Simulation summary

r2SCAN ΔSCF run on indium phosphide, substitutional Rh on the In site (Rh_In), charge +2, atom: P with 1 Rh at 2.27 Å and 3 In at 2.65 Å, 2.3 Å from the defect (remark: such values missed their lab check, which had only other elements; one k-point can split like atoms by about 0.3 eV) finished: initial-state part of the P 2p shift (relative to the perfect crystal) = 1.19 eV